Computed values

polar orthorhombic HfO₂ whose cation sites are 12.5% La and 6.25% Si, with 3.12% of the O sites vacant to compensate, fully relaxed, single Hf₂₆La₄Si₂O₆₂ SQS by hybrid DFT (HSE06) (remark: not checked against measurements) -> calculated bandgap (counting any defect levels) 5.82 eV
vdW bilayer of Al₂Se₃ with α-In₂Se₃-type layers stacked AcBbA BcCaB and their four-coordinate sides in contact, sites labeled bottom to top, uppercase for anions and lowercase for cations by r2SCAN+rVV10 (remark: not checked against measurements) -> calculated bandgap 1.90 eV
polar orthorhombic (Pca21) Hf0.5Zr0.5O2 with Sn on 6.25% of the cation sites, clamped to the polar phase's (111) plane at 0% biaxial strain, in its own lowest orientation, one quasi-random Hf15Zr15Sn2O64 cell by HSE06 on r2SCAN+rVV10 geometries (remark: not checked against measurements) -> calculated bandgap (counting any defect levels) 5.42 eV
single-layer GaSe stacked on polar single-layer In₂Te₃ with the α-In₂Se₃ structure, 2×2 GaSe on the tetrahedral side of a √3×√3 polar layer strained to match, 30° twist, P toward GaSe by HSE06 on r2SCAN+rVV10 geometries (remark: not checked against measurements) -> calculated bandgap 1.23 eV
monolayer boron phosphide on a polar monolayer of α-In2Se3-type Ga2S3, 2×2 on √3×√3 cells, rotated by 30°, the polar layer strained to fit, the polar layer's dipole away from boron phosphide, which lies on its sixfold side by HSE06 on r2SCAN+rVV10 geometries (remark: not checked against measurements) -> calculated bandgap 0.45 eV
antipolar orthorhombic (Pbca) HfO2 with Sc on 3.12% of the cation sites and V on 3.12% of the cation sites, stress-free, one quasi-random Hf30ScVO64 cell by DFT (PBEsol) (remark: not checked against measurements) -> calculated bandgap (counting any defect levels) 1.73 eV
wurtzite GaN with Mg on 25% of the cation sites and Ge on 25% of the cation sites, stress-free, one quasi-random Ga24Mg12Ge12N48 cell by HSE06 on r2SCAN+rVV10 geometries (remark: this method missed its lab check) -> calculated bandgap (counting any defect levels) 2.45 eV
layered hexagonal (held flat) GaN with Zn on 12.5% of the cation sites and Sn on 12.5% of the cation sites, stress-free, one quasi-random Ga36Zn6Sn6N48 cell by DFT (r2SCAN) (remark: the same calculation in HSE06 missed its lab check) -> calculated bandgap (counting any defect levels) 0.81 eV
polar orthorhombic (Pca21) Hf₀.₅Zr₀.₅O₂ with Sr on 3.12% of the cation sites and compensating vacancies on 1.56% of the O sites, (001) thin film, in-plane biaxial strain +2%, one Zr₁₆Hf₁₅SrO₆₃ quasirandom supercell, homogeneous ferroelectric switching with the path passing through the tetragonal polymorph by HSE06 on r2SCAN+rVV10 geometries (remark: the band's highest image may be no saddle; the tetragonal structure is no minimum here, so the path may pass by others) -> calculated bandgap (at the transition state) 5.35 eV
polar orthorhombic (Pca21) HfO₂ with Mg on 3.12% of the cation sites and compensating vacancies on 1.56% of the O sites, (001) film under +2% biaxial strain, one quasirandom Hf₃₁MgO₆₃ supercell, lowest of the unconstrained polarization-reversal paths found, 32 f.u. reversed by HSE06 on r2SCAN+rVV10 geometries -> calculated bandgap (at the transition state) 5.50 eV
layered hexagonal (held flat) AlN with Ca on 16.7% of the cation sites and Zr on 16.7% of the cation sites, clamped to the wurtzite phase's (0001) plane at +1% biaxial strain, one quasi-random Al32Ca8Zr8N48 cell by DFT (LDA) (remark: the same calculation in HSE06 missed its lab check) -> calculated bandgap (counting any defect levels) 0.57 eV
Ti-alloyed polar Pca2₁ Hf₀.₅Zr₀.₅O₂ with Ti on 12.5% of cation sites, (111) thin film, in-plane biaxial strain -2%, one Hf₁₄Zr₁₄Ti₄O₆₄ quasirandom supercell, homogeneous ferroelectric switching with the path passing through the tetragonal polymorph by HSE06 on r2SCAN+rVV10 geometries (remark: the tetragonal structure is distorted) -> calculated bandgap (at the transition state) 4.78 eV
Sr-doped tetragonal (P42/nmc) Hf₀.₇₅Zr₀.₂₅O₂ with Sr on 3.12% of cation sites and compensating vacancies on 1.56% of O sites, fully relaxed, single Hf₂₃Zr₈SrO₆₃ SQS by HSE06 on r2SCAN+rVV10 geometries (remark: not checked against measurements; the tetragonal cell is distorted, and is tetragonal only on average) -> calculated bandgap (counting any defect levels) 5.65 eV
polar orthorhombic (Pca21) HfO2 with Al on 3.12% of the cation sites and V on 3.12% of the cation sites, stress-free, one quasi-random Hf30AlVO64 cell, uniform polarization reversal through the tetragonal structure by HSE06 on r2SCAN+rVV10 geometries (remark: the tetragonal structure is distorted) -> calculated bandgap (at the transition state) 3.61 eV
polar orthorhombic (Pca21) Hf₀.₅Zr₀.₅O₂ with Eu on 6.25% of the cation sites and compensating vacancies on 1.56% of the O sites, fully relaxed, single Hf₁₅Zr₁₅Eu₂O₆₃ SQS by HSE06 on r2SCAN+rVV10 geometries (remark: not checked against measurements; 4f levels left out) -> calculated bandgap (counting any defect levels) 4.87 eV
cubic zinc-blende AlN with 8.33% of the cations substituted by In and 8.33% by Lu, fully relaxed, single Al₄₀In₄Lu₄N₄₈ SQS by DFT (r2SCAN) (remark: the same calculation in HSE06 missed its lab check) -> calculated bandgap (counting any defect levels) 3.54 eV
planar-constrained hexagonal h-AlN with 25% of the cations replaced by Be and 25% by Hf, fully relaxed, single Al₂₄Be₁₂Hf₁₂N₄₈ SQS by DFT (r2SCAN) (remark: the same calculation in HSE06 missed its lab check) -> calculated bandgap (counting any defect levels) 0.97 eV
perovskite BaZrO3 with 1 Ta for Zr and 1 N for O in 8 formula units, lowest arrangement found, stress-free, space group P4 by DD-PBE0 on r2SCAN+rVV10 geometries (remark: not checked against measurements; its symmetry isn't settled) -> calculated bandgap 4.11 eV
rock salt AlN with Sr on 8.33% of the cation sites and Zr on 8.33% of the cation sites, stress-free, one quasi-random Al40Sr4Zr4N48 cell by HSE06 on r2SCAN+rVV10 geometries (remark: this method missed its lab check) -> calculated bandgap (counting any defect levels) 3.22 eV
wz-GaN:Ca,Si with 8.33% Ca and 8.33% Si as percentages of all cation sites, (0001) film, -2% biaxial strain, Ga₄₀Ca₄Si₄N₄₈ SQS cell, homogeneous polarization switching via the h-BN-like structure by HSE06 on r2SCAN+rVV10 geometries -> calculated bandgap (at the transition state) 2.41 eV
anatase TiO₂ supercell of 16 formula units with 1 Y and 1 Sb substituting for Ti, relaxed to zero stress, lowest-energy configuration sampled, SG C2 by HSE06 on r2SCAN+rVV10 geometries (remark: not checked against measurements) -> calculated bandgap 3.73 eV
AFE Pbca HfO₂ containing substitutional N (3.12% of anion sites) and compensating O vacancies (1.56% of O sites), lattice-matched to the (001) plane of the polar phase at 0% biaxial strain, in its own lowest-energy orientation, Hf₃₂O₆₁N₂ supercell by HSE06 on r2SCAN+rVV10 geometries (remark: not checked against measurements) -> calculated bandgap (counting any defect levels) 4.70 eV
rutile-type TiO₂ with 1 Ce substituted for Ti per 16 formula units, stress-free, space group Cm by DD-PBE0 on r2SCAN+rVV10 geometries (remark: not checked against measurements; the rutile cell can't hold a distortion that may lower it) -> calculated bandgap 3.11 eV
P21/c ZrO₂ with 6.25% of the cations replaced by K, charge-balanced by O vacancies at 4.69% site concentration, fully relaxed, single Zr₃₀K₂O₆₁ SQS by HSE06 on r2SCAN+rVV10 geometries (remark: not checked against measurements) -> calculated bandgap (counting any defect levels) 4.93 eV
tetragonal (P42/nmc) Hf₀.₅Zr₀.₅O₂ co-doped with 6.25 at.% Ca and 12.5 at.% Ta (cation basis), fully relaxed, single Hf₁₃Zr₁₃Ta₄Ca₂O₆₄ SQS by DFT (PBEsol) (remark: not checked against measurements; the tetragonal cell is distorted, and is tetragonal only on average) -> calculated bandgap (counting any defect levels) 3.86 eV
wz-GaN:Mg,Si with 8.33% Mg and 8.33% Si as percentages of all cation sites, (0001) film under +2% biaxial strain, one quasirandom Ga₄₀Mg₄Si₄N₄₈ supercell, lowest of the unconstrained polarization-reversal paths found, 48 f.u. reversed by HSE06 on r2SCAN+rVV10 geometries -> calculated bandgap (at the transition state) 2.89 eV
Ho-doped tetragonal (P42/nmc) Hf₀.₅Zr₀.₅O₂ with Ho on 18.8% of cation sites and compensating vacancies on 4.69% of O sites, fully relaxed, single Hf₁₃Zr₁₃Ho₆O₆₁ SQS by HSE06 on r2SCAN+rVV10 geometries (remark: not checked against measurements; the tetragonal cell is distorted, and is tetragonal only on average; nearer to cubic than to tetragonal; 4f levels left out) -> calculated bandgap (counting any defect levels) 5.55 eV
zinc blende Zn₀.₆₇Mg₀.₃₃O doped with Ce on 2.08% of cation sites, charge-compensated by cation vacancies on 2.08% of cation sites, fully relaxed, single Zn₃₀Mg₁₆CeO₄₈ SQS by r2SCAN+rVV10 (remark: the same calculation in HSE06 missed its lab check) -> calculated bandgap (counting any defect levels) 1.35 eV
cubic zinc-blende AlN with 4.17% of the cations substituted by Be and 4.17% by Sn, fully relaxed, single Al₄₄Be₂Sn₂N₄₈ SQS by HSE06 on r2SCAN+rVV10 geometries (remark: this method missed its lab check) -> calculated bandgap (counting any defect levels) 3.93 eV
Ge-alloyed polar Pca2₁ Hf₀.₇₅Zr₀.₂₅O₂ with Ge on 6.25% of cation sites, fully relaxed, single Hf₂₃Zr₇Ge₂O₆₄ SQS by HSE06 on r2SCAN+rVV10 geometries (remark: not checked against measurements) -> calculated bandgap (counting any defect levels) 5.61 eV
Ho-doped tetragonal (P42/nmc) Hf₀.₅Zr₀.₅O₂ with Ho on 6.25% of cation sites and compensating vacancies on 1.56% of O sites, fully relaxed, single Hf₁₅Zr₁₅Ho₂O₆₃ SQS by HSE06 on r2SCAN+rVV10 geometries (remark: not checked against measurements; 4f levels left out) -> calculated bandgap (counting any defect levels) 5.80 eV
tetragonal (P42/nmc) ZrO₂ with N on 1.56% and Cl on 1.56% of the anion sites, variable-cell relaxation to zero stress, Zr₃₂O₆₂NCl supercell by r2SCAN+rVV10 (remark: not checked against measurements; the tetragonal cell is distorted, and is tetragonal only on average) -> calculated bandgap (counting any defect levels) 4.30 eV